Calculated properties

| compound | system | functional | remark | result |
|---|---|---|---|---|
| a-InGaO (In:Ga = 2:1) | random O atom, in the absence of defects | r2SCAN with half a core hole | such values missed their lab check; a learned potential made the glass | spectral center of mass of the oxygen K-edge XAS within 528–548 eV, after 1 eV broadening and alignment to the measured ZnO peak, mean over the 12 oxygen sites 4-fold coordinated by indium 538.40 eV; spectral centroid Ec of the O K-edge absorption over 528–548 eV at 1 eV broadening, calibrated using the measured ZnO peak and averaged over the 6 sites with 1 In + 2 Ga coordination 539.04 eV |
| a-InGaZnO (In:Ga:Zn = 4:2:3) | hydroxyl's O at interstitial H (charge +1) | r2SCAN with half a core hole | such values missed their lab check; a learned potential made the glass; some sites aren't minima in HSE06; some sites include a lasting rearrangement of the glass | O K-edge NEXAFS centroid position (528 to 548 eV, broadened by 1 eV, energy axis calibrated on the experimental ZnO peak, mean of 24 absorbing sites) 540.00 eV; O K-edge absorption centroid (528–548 eV, 1 eV broadening, calibrated to the measured ZnO peak, minimum over 24 sites) 539.55 eV; centre of gravity of the oxygen K-edge X-ray absorption from 528 to 548 eV, with 1 eV broadening and the energy scale set by the measured ZnO peak, largest of 24 site values 540.37 eV; 1σ width of the distribution of O K-edge spectral centroids over 24 absorbing sites 0.21 eV; spectral centroid Ec of the O K-edge absorption over 528–548 eV at 1 eV broadening, calibrated using the measured ZnO peak and averaged over the 6 sites with 2 In + 1 Zn coordination 540.08 eV |
| a-InGaZnO (In:Ga:Zn = 10:1:1) | O atom (of those within 4 Å) whose 1s level changes most at an O vacancy (charge +2) | r2SCAN with a full core hole | such values missed their lab check; a learned potential made the glass; some sites aren't minima in HSE06; some sites include a lasting rearrangement of the glass | center of gravity of the O K-edge absorption from 528 to 548 eV (mean of the 3 sites coordinated to 2 In, 1 Ga and 1 Zn, with 1 eV broadening, energy scale calibrated to the measured ZnO peak) 538.28 eV; spectral center of mass of the oxygen K-edge XAS within 528–548 eV, after 1 eV broadening and alignment to the measured ZnO peak, mean over the 6 oxygen sites 3-fold coordinated by indium 538.46 eV; spectral centroid Ec of the O K-edge absorption over 528–548 eV at 1 eV broadening, calibrated using the measured ZnO peak and averaged over the 8 sites with 3 In + 1 Zn coordination 538.04 eV; spectral center of mass of the oxygen K-edge XAS within 528–548 eV, after 1 eV broadening and alignment to the measured ZnO peak, mean over the 10 oxygen sites 4-fold coordinated by indium 538.12 eV; chemical shift of the O K-edge NEXAFS onset from the same atom's defect-free value, mean across 33 sites -0.20 eV; minimum signed shift among 33 sites of the O K-edge NEXAFS onset from that of the same atom in the defect-free cell -1.14 eV |
| a-InZnO (In:Zn = 1:1) | O atom (of those within 4 Å) whose 1s level changes most at an O vacancy (charge 0) | r2SCAN with half a core hole | such values missed their lab check; a learned potential made the glass; some sites may ionize in a larger cell; some sites aren't minima in HSE06; some sites include a lasting rearrangement of the glass | spectral centroid Ec of the O K-edge absorption over 528–548 eV at 1 eV broadening, calibrated using the measured ZnO peak and averaged over the 3 sites with 3 In + 1 Zn coordination 538.54 eV; spectral centroid Ec of the O K-edge absorption over 528–548 eV at 1 eV broadening, calibrated using the measured ZnO peak and averaged over the 7 sites with 1 In + 3 Zn coordination 538.64 eV; chemical shift of the O K-edge NEXAFS onset from the same atom's defect-free value, mean across 25 sites -0.30 eV; minimum signed shift among 25 sites of the O K-edge NEXAFS onset from that of the same atom in the defect-free cell -0.75 eV; ΔE_onset (O K-edge XAS, same atom with defect minus without, max over 25 sites) 0.33 eV; standard deviation (1σ) of the O K-edge absorption onset shift over 25 sites 0.27 eV |